Simulation summary

calcium hexafluorosilicate (No. 148) was studied in RPA@r2SCAN, where its energy of formation equals -3.72 eV per atom. Experiment gives CaSiF6 (tetragonal) a formation enthalpy of -2824 kJ/mol (298.15 K). Within SOGGA, iron tetraboride (No. 58) is found to have an energy of formation of -0.25 eV per atom. SrLiP (No. 166) was studied in PET-OMat-S (machine-learned potential), where its energy of formation equals -0.91 eV per atom. Within r2SCAN, ordered In0.5Ga0.125Al0.375Sb (No. 119) is found to have an energy of formation of -0.24 eV per atom. Ba2SrWO6 (C2/m) was studied in PBEsol, where its energy of formation equals -2.83 eV per atom. Within MS2, ordered PbGeS1.5Se0.5 (No. 166) (remark: doubtful: it includes the strain energy of another functional's geometry) is found to have an energy of formation of -0.34 eV per atom. Within PBEsol, ordered GeS0.5Se1.5 (No. 5) is found to have an energy of formation of -0.25 eV per atom. Cd4RbP2As (No. 166) was studied in r2SCAN+rVV10, where its energy of formation equals -0.30 eV per atom.